Relaxed structures from a DFT study of a Si vacancy near the interface of HfO2/SiO2 on Si(001)

They can include metastable forms and reference structures, such as a clean host or a free molecule. Learned potentials proposed many of the starting structures, and made any amorphous part.

A periodic cell (H4Hf33O130Si121, charge -1, net moment 1 μB), relaxed in r2SCAN:
288
Lattice="10.8885 0 0 0 10.8885 0 1.0762 -0.3654 37.9438" pbc="T T T"
O 2.901 2.687 0.132
O 8.374 8.083 0.194
Si 4.075 3.816 0.31
Si 9.514 9.242 0.29
Si 1.635 1.701 0.441
Si 2.054 7.025 0.393
Si 4.151 9.356 0.446
Si 7.264 6.942 0.53
Si 7.549 1.78 0.591
Si 9.219 3.56 0.631
Si 0.3 8.119 1.575
Si 2.871 0.015 1.651
Si 8.519 -0.007 1.726
Si 5.711 2.745 1.69
Si 3.076 5.436 1.736
Si 8.378 5.367 1.85
Si 5.679 8.157 1.767
Si 0.148 2.749 1.87
Si 4.314 1.332 3.027
Si 1.609 4.138 3.096
Si 9.875 6.77 3.065
Si 1.589 9.486 3.051
Si 7.078 9.54 3.066
Si 9.825 1.27 3.199
Si 6.957 4.093 3.185
Si 4.386 6.771 3.162
Si 2.967 2.72 4.405
Si 8.386 2.685 4.44
Si 8.445 8.137 4.389
Si 5.655 10.829 4.441
Si 0.343 5.482 4.536
Si 2.977 8.144 4.466
Si 0.294 10.81 4.505
Si 5.681 5.447 4.584
Si 1.643 1.341 5.799
Si 7.024 1.319 5.766
Si 9.78 4.072 5.767
Si 7.075 6.856 5.845
Si 9.783 9.463 5.806
Si 4.267 4.068 5.855
Si 4.369 9.416 5.894
Si 1.757 6.783 5.965
Si 8.394 -0.026 7.105
Si 0.229 2.704 7.125
Si 5.667 2.68 7.104
Si 8.42 5.434 7.129
Si 2.986 -0.023 7.165
Si 0.253 8.122 7.179
Si 3.16 5.434 7.445
Si 5.665 7.993 7.376
Si 9.669 1.404 8.45
Si 6.895 4.178 8.42
Si 4.311 1.381 8.517
Si 1.556 4.095 8.477
Si 9.734 6.805 8.531
Si 1.558 9.543 8.504
Si 7.033 9.545 8.466
Si 5.269 5.737 9.31
Si 5.69 0.021 9.84
Si 11.002 0.01 9.814
Si 2.918 2.772 9.828
Si 8.258 2.781 9.807
Si 11.085 5.438 9.864
Si 2.912 8.204 9.878
Si 8.339 8.187 9.856
Si 6.776 6.823 10.987
Si 1.508 1.394 11.059
Si 4.286 4.256 11.069
Si 6.981 1.401 11.248
Si 9.623 4.115 11.155
Si 1.54 6.847 11.2
Si 4.318 9.561 11.175
Si 9.66 9.557 11.241
Si 2.906 0.101 12.378
Si 11.003 2.688 12.408
Si 8.179 5.503 12.422
Si 5.602 2.827 12.529
Si 2.932 5.534 12.55
Si 5.643 8.185 12.57
Si 11.048 8.197 12.556
Si 8.285 -0.003 12.662
Si 1.478 4.083 13.675
Si 1.615 9.62 13.729
Si 4.226 1.386 13.846
Si 9.595 6.835 13.821
Si 9.739 1.349 13.907
Si 6.944 4.16 13.949
Si 4.211 6.942 14.01
Si 6.952 9.505 14.103
Si 2.577 2.557 15.025
Si 10.83 5.227 14.979
Si 0.522 0.217 15.144
Si 8.657 3.006 15.128
Si 3.246 8.808 15.185
Si 5.047 10.46 15.162
Si 5.805 5.791 15.277
Si 8.181 7.869 15.42
O 1.537 1.421 15.592
O 9.768 4.122 15.637
O 7.001 6.795 15.767
H 0.684 5.919 16.061
O 3.03 3.352 16.379
O 8.093 2.249 16.472
H 5.328 0.004 16.564
O 11.173 10.292 16.561
O 5.096 5.399 16.7
O 2.474 8.693 16.673
O 8.884 8.11 16.911
Si 1.261 9.392 17.511
Si 2.558 3.409 17.919
Si 7.824 2.737 17.985
O 6.425 3.549 17.959
O 1.032 4.004 18.039
O 9.996 5.94 17.989
Si 5.273 4.67 18.115
Si 9.759 7.535 18.157
O 11.198 8.273 18.2
O 9.193 3.491 18.474
O 2.645 1.929 18.551
O 3.78 4.243 18.623
Si 10.469 4.514 18.611
O 1.934 10.281 18.694
O 7.47 1.496 18.941
O 5.901 5.607 19.289
Si 2.044 0.789 19.503
O 8.991 7.781 19.608
O 11.433 1.307 19.889
O 6.655 10.093 19.982
Si 7.523 0.568 20.244
O 10.703 4.741 20.192
O 9.113 0.266 20.466
Si 6.372 5.206 20.788
O 2.915 0.617 20.857
Si 10.38 1.052 21.058
O 7.819 4.552 21.064
Si 9.189 8.011 21.203
Hf 5.994 8.813 21.3
O 5.278 4.171 21.435
O 6.373 6.674 21.508
O 7.054 1.244 21.631
O 10.359 8.964 21.594
O 3.25 5.777 21.665
Hf 9.711 4.484 21.806
O 10.023 2.435 21.906
O 4.144 8.251 21.894
O 7.849 8.585 22.044
O 9.312 6.595 22.057
O 2.843 3.165 22.169
Si 3.885 4.384 22.191
O 1.546 7.712 22.157
O 11.043 0.298 22.336
Si 3.01 7.202 22.375
O 5.395 10.289 22.572
Hf 3.138 1.051 22.766
O 11.286 4.826 23.139
Hf 0.688 9.251 23.124
Hf 7.579 6.647 23.321
O 2.583 9.977 23.283
Hf 6.574 0.868 23.521
O 4.891 1.966 23.578
O 1.59 1.828 23.732
O 3.839 4.617 23.85
O 6.468 5.02 23.821
O 8.856 4.881 23.946
Hf 10.434 1.557 23.956
O 8.406 1.993 24.004
O 5.88 7.626 24.044
O 3.343 7.222 24.05
Hf 4.439 9.21 24.124
Hf 1.843 3.842 24.169
Hf 10.427 6.045 24.728
O 11.459 7.844 24.663
O 10.639 10.62 24.737
O 8.726 7.462 24.782
O 6.226 10.162 24.886
Hf 7.503 3.62 25.013
Hf 5.041 5.935 24.988
O 3.721 0.339 25.068
O 11 3.084 25.261
O 6.577 1.685 25.538
O 1.378 5.494 25.461
Hf 4.539 2.203 25.718
O 2.717 3.023 25.896
O 5.587 4.021 25.933
Hf 2.157 7.327 26.011
O 3.719 8.78 26.031
O 6.703 6.281 26.329
O 3.758 6.031 26.509
O 8.611 9.778 26.522
O 9.791 6.006 26.606
Hf 6.826 -0.234 26.75
Hf 8.304 7.593 26.781
Hf 10.53 10.43 26.793
O 1.466 0.784 26.855
O 7.998 3.764 26.907
O 1.287 9.128 26.874
Hf 3.029 10.479 26.913
O 9.934 1.462 27.041
Hf 0.947 2.724 27.16
O 4.698 0.9 27.356
O 6.501 8.832 27.56
Hf 6.516 4.922 27.897
O 9.977 7.951 28.024
O 1.948 6.911 28.072
O 7.273 1.144 28.186
O 10.396 3.924 28.202
O 2.25 3.799 28.32
Hf 8.884 2.504 28.385
O 4.914 3.677 28.465
Hf 3.385 5.482 28.499
O 8.029 6.179 28.552
Hf 9.962 5.864 28.756
O 5.231 6.4 28.848
O 2.783 9.725 28.877
O 10.63 10.34 28.877
Hf 0.839 8.518 28.985
Hf 5.608 1.886 29.213
O 0.936 1.876 29.353
O 7.311 3.479 29.412
Hf 5.778 8.339 29.397
O 5.423 10.497 29.669
O 3.737 1.513 29.899
O 11.077 6.94 30.115
Hf 2.37 2.979 30.206
O 9.289 1.882 30.273
O 2.916 5.118 30.384
O 7.389 8.205 30.381
Hf 3.618 10.369 30.533
Hf 10.912 0.495 30.592
O 9.553 4.666 30.748
O 4.421 8.479 30.896
O 0.927 9.363 30.892
O 5.864 2.507 31.246
Hf 7.942 3.248 31.409
O 1.955 0.857 31.611
O 1.072 3.69 31.659
Si 10.592 4.503 31.969
Si 7.727 8.403 31.95
O 3.521 3.385 32.073
O 7.094 4.928 32.101
O 9.19 7.843 32.201
Hf 11.182 7.871 32.16
O 9.896 0.097 32.281
O 2.414 7.212 32.264
O 7.481 9.952 32.32
Si 4.845 2.599 32.526
Hf 2.531 5.185 32.475
O 7.822 1.704 32.627
O 11.253 5.816 32.626
O 3.217 9.835 32.703
O 6.523 7.589 32.774
Si 8.425 0.247 32.934
O 4.269 1.111 32.875
Si 2.754 0.473 33.003
O 4.746 5.946 32.957
Hf 4.071 7.951 32.976
O 9.78 3.586 33.071
Si 6.397 5.937 33.121
O 5.453 3.305 33.862
O 11.204 8.713 33.947
O 1.938 0.769 34.326
O 2.462 5.196 34.429
O 7.203 5.836 34.535
O 8.285 0.065 34.554
Si 10.003 3.43 34.74
O 3.429 7.613 34.822
O 11.526 2.869 35.077
O 3.503 2.525 35.33
O 8.798 2.508 35.252
O 9.662 4.909 35.277
O 9.273 7.459 35.256
Si 5.131 2.781 35.397
Si 10.771 8.129 35.387
O 6.216 1.549 35.517
Si 1.974 1.939 35.468
Si 8.508 6.049 35.504
Si 2.462 6.444 35.462
Si 7.831 1.235 35.578
O 11.838 6.962 35.724
O 5.468 3.779 36.638
O 10.845 9.203 36.627
O 1.892 1.245 36.924
O 2.894 5.879 36.917
O 7.913 5.961 37.007
O 8.184 0.784 37.072
H 10.755 3.62 37.234
H 5.876 9.573 37.181
O 4.151 7.858 37.884

A periodic cell (H4Hf33O130Si121, charge -1, net moment 1 μB), relaxed in r2SCAN:
288
Lattice="10.8885 0 0 0 10.8885 0 1.0762 -0.3654 37.9438" pbc="T T T"
O 2.805 2.691 0.131
O 8.262 8.064 0.178
Si 4 3.792 0.321
Si 9.407 9.216 0.292
Si 1.548 1.693 0.428
Si 1.932 6.998 0.409
Si 4.03 9.341 0.445
Si 7.145 6.928 0.508
Si 7.459 1.74 0.598
Si 9.122 3.528 0.624
Si 2.763 0.008 1.641
Si 0.154 8.087 1.598
Si 5.616 2.684 1.706
Si 2.991 5.418 1.731
Si 8.245 5.337 1.812
Si 5.575 8.149 1.757
Si 8.418 10.844 1.754
Si 10.939 2.719 1.86
Si 1.458 9.492 3.016
Si 4.214 1.273 3.051
Si 1.515 4.116 3.069
Si 9.667 6.748 3.075
Si 6.962 9.508 3.103
Si 9.735 1.249 3.205
Si 6.881 4.041 3.176
Si 4.292 6.763 3.15
Si 2.88 2.699 4.386
Si 0.171 5.448 4.447
Si 2.85 8.159 4.396
Si 8.3 2.644 4.468
Si 5.6 5.409 4.545
Si 8.24 8.091 4.506
Si 0.185 10.789 4.523
Si 5.543 10.766 4.509
Si 1.558 1.343 5.782
Si 6.927 1.288 5.81
Si 4.185 4.061 5.803
Si 9.703 4.051 5.771
Si 1.543 6.793 5.778
Si 9.651 9.454 5.83
Si 4.21 9.325 5.937
Si 6.82 6.766 6.001
Si 0.225 2.744 7.147
Si 5.617 2.731 7.124
Si 3.098 5.665 7.135
Si 11.088 8.147 7.149
Si 2.934 0.013 7.155
Si 8.381 5.433 7.165
Si 8.234 10.769 7.177
Si 4.949 7.484 7.844
Si 9.681 1.331 8.438
Si 1.666 4.217 8.407
Si 4.323 1.374 8.517
Si 7.002 4.084 8.487
Si 9.739 6.816 8.53
Si 6.82 9.341 8.496
Si 1.571 9.537 8.482
Si 3.179 8.244 9.639
Si 5.702 5.671 9.654
Si 11.072 0.014 9.809
Si 8.38 2.726 9.836
Si 2.993 2.852 9.784
Si 0.283 5.481 9.83
Si 5.747 0.044 9.854
Si 8.384 8.225 9.865
Si 1.596 1.436 11.017
Si 9.742 4.124 11.143
Si 4.389 4.253 11.121
Si 1.741 6.887 11.058
Si 7.037 6.842 11.192
Si 4.385 9.584 11.168
Si 9.745 9.569 11.239
Si 7.066 1.392 11.262
Si 2.986 0.136 12.359
Si 11.104 2.698 12.398
Si 8.394 5.491 12.537
Si 3.026 5.575 12.532
Si 11.215 8.208 12.476
Si 5.716 2.827 12.559
Si 5.724 8.221 12.594
Si 8.373 -0.004 12.674
Si 1.584 4.098 13.654
Si 1.706 9.648 13.709
Si 4.321 1.391 13.848
Si 9.828 1.368 13.896
Si 9.811 6.863 13.859
Si 7.057 4.157 13.984
Si 4.302 6.965 14.016
Si 7.043 9.524 14.124
Si 2.667 2.567 15.015
Si 10.983 5.223 15.025
Si 0.601 0.228 15.129
Si 8.77 3.01 15.153
Si 3.327 8.831 15.181
Si 5.135 10.477 15.178
Si 5.909 5.807 15.27
Si 8.302 7.888 15.408
O 1.62 1.432 15.572
O 9.888 4.128 15.649
O 7.136 6.79 15.727
H 0.873 5.841 16.125
O 3.088 3.366 16.377
O 8.22 2.237 16.495
O 11.244 10.308 16.549
H 5.395 0.039 16.579
O 5.185 5.448 16.697
O 2.541 8.713 16.663
O 8.963 8.132 16.915
Si 1.329 9.41 17.504
Si 2.624 3.423 17.92
O 6.503 3.568 17.905
Si 7.898 2.75 17.989
O 10.073 5.958 17.986
O 1.101 4.017 18.066
Si 5.35 4.684 18.095
Si 9.832 7.552 18.161
O 11.269 8.294 18.203
O 9.254 3.515 18.495
O 2.706 1.946 18.559
O 3.858 4.255 18.604
Si 10.535 4.535 18.626
O 2 10.3 18.686
O 7.509 1.529 18.957
O 5.971 5.603 19.286
Si 2.095 0.804 19.503
O 9.05 7.789 19.606
O 0.59 1.315 19.881
O 6.689 10.109 19.979
Si 7.561 0.583 20.248
O 10.75 4.772 20.208
O 9.152 0.28 20.46
Si 6.399 5.21 20.797
O 2.955 0.628 20.862
Si 10.422 1.063 21.05
O 7.843 4.558 21.087
Si 9.217 8.019 21.205
Hf 6.016 8.827 21.294
O 5.294 4.181 21.433
O 6.388 6.682 21.507
O 7.09 1.248 21.638
O 10.374 8.983 21.606
O 3.267 5.787 21.663
Hf 9.741 4.496 21.809
O 10.056 2.445 21.9
O 4.166 8.26 21.891
O 7.869 8.59 22.033
O 9.337 6.606 22.061
O 2.857 3.175 22.169
Si 3.9 4.393 22.19
O 1.566 7.726 22.152
O 11.087 0.313 22.33
Si 3.029 7.213 22.372
O 5.422 10.295 22.57
Hf 3.153 1.064 22.774
O 11.305 4.84 23.147
Hf 0.71 9.262 23.127
Hf 7.595 6.654 23.318
O 2.606 9.985 23.284
Hf 6.592 0.877 23.525
O 4.908 1.974 23.578
O 1.607 1.843 23.741
O 3.853 4.626 23.849
O 6.483 5.03 23.822
Hf 10.45 1.568 23.95
O 8.872 4.889 23.946
O 8.422 2.006 24.004
O 3.359 7.232 24.048
O 5.896 7.634 24.044
Hf 4.457 9.217 24.122
Hf 1.86 3.855 24.177
Hf 10.438 6.055 24.733
O 11.473 7.852 24.662
O 10.645 10.629 24.729
O 8.735 7.469 24.785
O 6.235 10.172 24.887
Hf 7.517 3.629 25.013
Hf 5.053 5.946 24.987
O 3.729 0.355 25.068
O 11.007 3.094 25.26
O 6.591 1.694 25.54
O 1.387 5.503 25.47
Hf 4.55 2.213 25.722
O 2.728 3.033 25.902
O 5.598 4.03 25.93
Hf 2.168 7.337 26.013
O 3.727 8.793 26.029
O 6.705 6.291 26.332
O 3.768 6.04 26.509
O 8.616 9.782 26.522
O 9.794 6.011 26.608
Hf 6.833 -0.228 26.754
O 1.466 0.792 26.849
Hf 8.306 7.598 26.784
Hf 10.534 10.44 26.788
O 8.002 3.772 26.91
O 1.29 9.136 26.872
Hf 3.032 10.489 26.912
O 9.931 1.469 27.038
Hf 0.943 2.73 27.16
O 4.702 0.907 27.356
O 6.498 8.841 27.562
Hf 6.513 4.927 27.895
O 9.976 7.953 28.027
O 1.955 6.921 28.073
O 7.27 1.148 28.191
O 10.393 3.928 28.204
O 2.242 3.802 28.321
Hf 8.88 2.508 28.386
O 4.908 3.683 28.454
Hf 3.382 5.482 28.498
O 8.026 6.183 28.551
Hf 9.957 5.865 28.759
O 5.225 6.404 28.849
O 2.777 9.737 28.877
O 10.625 10.345 28.869
Hf 0.835 8.521 28.985
Hf 5.599 1.891 29.212
O 0.92 1.879 29.347
O 7.298 3.477 29.409
Hf 5.756 8.345 29.392
O 5.413 10.507 29.672
O 3.723 1.523 29.893
O 11.073 6.94 30.115
Hf 2.35 2.982 30.206
O 9.277 1.887 30.275
O 2.903 5.12 30.381
O 7.367 8.203 30.372
Hf 3.61 10.38 30.534
Hf 10.895 0.496 30.588
O 9.531 4.672 30.745
O 4.402 8.487 30.897
O 0.903 9.366 30.892
O 5.841 2.512 31.246
Hf 7.922 3.249 31.407
O 1.935 0.863 31.6
O 1.046 3.696 31.658
Si 7.698 8.399 31.942
Si 10.566 4.508 31.969
O 3.494 3.386 32.073
O 7.054 4.929 32.075
O 9.16 7.834 32.191
Hf 11.152 7.877 32.16
O 9.872 0.092 32.272
O 2.382 7.219 32.264
O 7.456 9.948 32.31
Si 4.82 2.601 32.524
Hf 2.506 5.189 32.471
O 7.799 1.7 32.62
O 11.225 5.821 32.628
O 3.187 9.838 32.704
O 6.49 7.588 32.762
Si 8.4 0.242 32.925
O 4.243 1.111 32.866
O 4.706 5.947 32.94
Si 2.726 0.478 32.996
Hf 4.036 7.956 32.979
O 9.743 3.593 33.066
Si 6.356 5.935 33.097
O 5.419 3.305 33.865
O 11.149 8.722 33.946
O 1.895 0.776 34.307
O 2.427 5.193 34.424
O 8.253 0.055 34.544
O 7.155 5.821 34.51
Si 9.957 3.428 34.739
O 3.392 7.603 34.825
O 11.486 2.876 35.066
O 8.76 2.493 35.247
O 9.217 7.448 35.241
O 3.463 2.515 35.325
O 9.605 4.902 35.282
Si 5.092 2.769 35.396
Si 10.711 8.126 35.381
O 6.176 1.536 35.504
Si 1.928 1.941 35.454
Si 8.447 6.042 35.49
Si 2.412 6.44 35.459
Si 7.791 1.22 35.569
O 11.787 6.964 35.704
O 10.764 9.186 36.634
O 5.423 3.749 36.653
O 1.825 1.237 36.903
O 2.808 5.863 36.921
O 7.814 5.958 36.976
O 8.129 0.757 37.064
H 10.66 3.559 37.22
H 5.739 9.54 37.162
O 4.003 7.855 37.913

A periodic cell (H4Hf33O130Si121, charge -1, net moment 1 μB), relaxed in r2SCAN:
288
Lattice="10.8885 0 0 0 10.8885 0 1.0762 -0.3654 37.9438" pbc="T T T"
O 2.861 2.743 0.104
O 8.324 8.12 0.158
Si 4.043 3.864 0.283
Si 9.468 9.274 0.26
Si 1.605 1.745 0.416
Si 2.013 7.061 0.379
Si 4.109 9.398 0.419
Si 7.212 6.98 0.495
Si 7.519 1.804 0.567
Si 9.192 3.586 0.598
Si 0.247 8.158 1.541
Si 2.836 0.068 1.615
Si 5.681 2.784 1.647
Si 8.492 0.026 1.712
Si 3.039 5.473 1.717
Si 5.642 8.203 1.739
Si 0.114 2.777 1.85
Si 8.329 5.396 1.792
Si 4.279 1.394 2.988
Si 9.8 6.805 3.007
Si 1.532 9.548 2.994
Si 7.042 9.581 3.048
Si 6.942 4.108 3.147
Si 1.571 4.168 3.075
Si 4.352 6.813 3.128
Si 9.794 1.304 3.191
Si 5.629 0.024 4.391
Si 8.361 2.713 4.444
Si 2.945 2.768 4.396
Si 2.914 8.21 4.376
Si 8.402 8.168 4.375
Si 0.262 -0.037 4.5
Si 0.242 5.508 4.455
Si 5.666 5.469 4.522
Si 1.617 1.387 5.796
Si 6.985 1.367 5.782
Si 4.249 4.146 5.827
Si 9.747 4.104 5.78
Si 1.624 6.847 5.8
Si 7.026 6.868 5.812
Si 4.312 9.509 5.773
Si 9.734 9.507 5.796
Si 2.971 0.007 7.145
Si 8.328 -0.032 7.125
Si 0.256 2.775 7.148
Si 5.631 2.751 7.124
Si 8.381 5.472 7.146
Si 0.22 8.158 7.147
Si 3.126 5.696 7.213
Si 5.463 7.987 7.191
Si 9.716 1.369 8.443
Si 1.667 4.225 8.429
Si 6.93 9.453 8.429
Si 4.319 1.385 8.513
Si 6.939 4.154 8.487
Si 9.746 6.815 8.526
Si 1.63 9.475 8.489
Si 5.694 -0.003 9.833
Si 11.073 -0.033 9.808
Si 8.326 2.73 9.835
Si 2.958 2.814 9.807
Si 8.339 8.183 9.843
Si 11.124 5.448 9.853
Si 5.556 5.531 9.854
Si 3.012 8.089 9.858
Si 1.569 1.39 11.039
Si 9.693 4.094 11.163
Si 1.588 6.821 11.215
Si 6.97 6.819 11.201
Si 4.355 9.513 11.174
Si 9.695 9.534 11.236
Si 7.017 1.351 11.256
Si 4.318 4.12 11.259
Si 2.96 0.081 12.378
Si 11.061 2.656 12.411
Si 5.673 2.721 12.64
Si 2.955 5.506 12.607
Si 8.338 5.462 12.552
Si 5.685 8.187 12.632
Si 11.095 8.177 12.567
Si 8.327 -0.036 12.679
Si 1.518 4.035 13.71
Si 1.66 9.61 13.734
Si 4.272 1.308 13.915
Si 9.785 1.329 13.911
Si 9.722 6.817 13.926
Si 7.012 4.119 14.007
Si 4.248 6.917 14.04
Si 7 9.49 14.155
Si 2.617 2.511 15.057
Si 10.926 5.181 15.066
Si 0.555 0.188 15.157
Si 8.725 2.972 15.175
Si 3.272 8.773 15.211
Si 5.085 10.402 15.234
Si 5.849 5.764 15.298
Si 8.231 7.845 15.455
O 1.565 1.388 15.629
O 9.835 4.086 15.694
O 7.052 6.763 15.781
H 0.826 5.806 16.155
O 3.058 3.326 16.403
O 8.171 2.194 16.512
H 5.345 -0.051 16.64
O 11.188 10.251 16.566
O 5.113 5.396 16.715
O 2.483 8.655 16.688
O 8.899 8.099 16.955
Si 1.276 9.364 17.527
Si 2.591 3.383 17.945
O 6.474 3.55 17.921
Si 7.86 2.718 18.005
O 10.023 5.917 18
O 1.067 3.979 18.082
Si 5.308 4.65 18.118
Si 9.78 7.51 18.187
O 11.218 8.251 18.231
O 9.223 3.47 18.514
O 2.678 1.902 18.571
O 3.822 4.212 18.639
Si 10.499 4.497 18.638
O 1.952 10.261 18.701
O 7.459 1.5 18.969
O 5.933 5.583 19.296
Si 2.062 0.765 19.517
O 9.003 7.748 19.631
O 11.451 1.292 19.893
O 6.667 10.078 19.99
O 10.724 4.747 20.216
Si 7.534 0.554 20.256
O 9.127 0.26 20.459
Si 6.38 5.194 20.802
O 2.925 0.592 20.874
Si 10.392 1.042 21.058
O 7.826 4.542 21.086
Si 9.196 7.997 21.222
Hf 5.998 8.803 21.31
O 5.281 4.161 21.442
O 6.376 6.665 21.513
O 7.071 1.222 21.647
O 10.36 8.962 21.6
O 3.25 5.767 21.667
Hf 9.718 4.474 21.819
O 10.03 2.425 21.906
O 4.144 8.24 21.889
O 9.323 6.587 22.081
O 7.853 8.573 22.055
O 2.844 3.153 22.171
Si 3.885 4.373 22.194
O 1.546 7.704 22.157
O 11.052 0.291 22.339
Si 3.01 7.193 22.374
O 5.395 10.281 22.577
Hf 3.141 1.042 22.781
O 11.288 4.821 23.148
Hf 0.69 9.244 23.128
Hf 7.58 6.64 23.329
O 2.584 9.964 23.291
Hf 6.575 0.858 23.532
O 4.897 1.963 23.581
O 1.59 1.822 23.739
O 6.466 5.014 23.822
O 3.837 4.608 23.852
Hf 10.434 1.549 23.959
O 8.406 1.988 24.009
O 8.856 4.873 23.955
O 3.343 7.215 24.049
O 5.878 7.621 24.042
Hf 4.438 9.201 24.126
Hf 1.842 3.836 24.175
Hf 10.426 6.041 24.732
O 11.459 7.838 24.664
O 10.632 10.611 24.735
O 8.725 7.46 24.787
O 6.219 10.155 24.892
Hf 7.501 3.614 25.013
Hf 5.038 5.931 24.986
O 3.716 0.342 25.061
O 10.997 3.079 25.261
O 6.577 1.68 25.544
O 1.376 5.489 25.467
Hf 4.538 2.204 25.719
O 2.715 3.019 25.902
O 5.585 4.018 25.932
Hf 2.154 7.324 26.012
O 3.714 8.779 26.03
O 6.696 6.281 26.325
O 3.757 6.029 26.508
O 8.601 9.778 26.523
O 9.788 6.005 26.608
Hf 6.817 -0.234 26.756
O 1.454 0.782 26.849
Hf 8.296 7.594 26.783
Hf 10.52 10.427 26.792
O 7.994 3.766 26.905
O 1.28 9.128 26.869
Hf 3.019 10.48 26.907
O 9.922 1.459 27.036
Hf 0.938 2.721 27.162
O 4.69 0.898 27.352
O 6.489 8.829 27.557
Hf 6.508 4.923 27.894
O 9.972 7.955 28.018
O 1.946 6.913 28.071
O 7.264 1.143 28.19
O 10.388 3.923 28.2
O 2.239 3.801 28.319
Hf 8.875 2.504 28.38
O 4.904 3.68 28.458
Hf 3.379 5.479 28.497
O 8.022 6.182 28.547
Hf 9.954 5.863 28.753
O 5.224 6.399 28.847
O 2.771 9.731 28.869
O 10.618 10.342 28.874
Hf 0.833 8.52 28.98
Hf 5.596 1.889 29.209
O 0.924 1.876 29.344
O 7.3 3.481 29.403
Hf 5.761 8.34 29.39
O 5.41 10.501 29.664
O 3.724 1.519 29.892
O 11.07 6.943 30.108
Hf 2.353 2.981 30.203
O 9.28 1.891 30.27
O 2.903 5.12 30.38
O 7.376 8.212 30.366
Hf 3.605 10.376 30.525
Hf 10.899 0.498 30.587
O 9.538 4.677 30.734
O 4.401 8.484 30.886
O 0.916 9.369 30.885
O 5.846 2.516 31.235
Hf 7.927 3.257 31.4
O 1.94 0.867 31.601
O 1.051 3.696 31.652
Si 7.709 8.409 31.936
Si 10.573 4.514 31.957
O 3.499 3.388 32.069
O 7.068 4.939 32.071
Hf 11.164 7.878 32.149
O 9.171 7.846 32.188
O 9.877 0.102 32.272
O 2.394 7.219 32.254
O 7.463 9.957 32.306
Si 4.829 2.606 32.514
Hf 2.513 5.192 32.469
O 7.802 1.71 32.613
O 11.234 5.823 32.619
O 3.201 9.844 32.693
O 6.499 7.597 32.753
Si 8.404 0.253 32.922
O 4.256 1.117 32.865
O 4.722 5.952 32.941
Si 2.74 0.483 32.993
Hf 4.052 7.96 32.964
O 9.748 3.603 33.054
Si 6.372 5.944 33.096
O 5.441 3.318 33.843
O 11.183 8.734 33.926
O 1.919 0.784 34.31
O 2.439 5.214 34.422
O 8.254 0.074 34.54
O 7.181 5.842 34.505
Si 9.976 3.446 34.725
O 3.407 7.629 34.809
O 11.504 2.89 35.046
O 8.777 2.517 35.235
O 9.249 7.474 35.224
O 3.482 2.546 35.304
O 9.632 4.923 35.265
Si 1.951 1.964 35.443
Si 5.109 2.804 35.38
Si 2.435 6.466 35.45
Si 10.743 8.151 35.365
O 6.192 1.572 35.511
Si 8.479 6.068 35.477
Si 7.806 1.248 35.563
O 11.812 6.987 35.707
O 5.441 3.816 36.609
O 10.806 9.233 36.596
O 1.861 1.279 36.902
O 2.863 5.905 36.907
O 7.864 5.998 36.972
O 8.165 0.791 37.053
H 5.827 9.606 37.146
H 10.745 3.625 37.201
O 4.105 7.897 37.869
